First-principles data

Ba2CaB6O12 (R-3) | G0W0 from r2SCAN | calculated E_g,dir − E_g (G0W0, no excitonic effects) 0.33 eV
NaScSi2O6 pyroxene | G0W0 from r2SCAN | calculated E_g,dir − E_g (G0W0, no excitonic effects) 0.00 eV
BeSiO3 (Pbcm) | G0W0 from r2SCAN | calculated E_g,dir − E_g (G0W0, no excitonic effects) 0.20 eV
Cs3PO3Se (P21/m) | G0W0 from r2SCAN | calculated E_g,dir − E_g (G0W0, no excitonic effects) 0.00 eV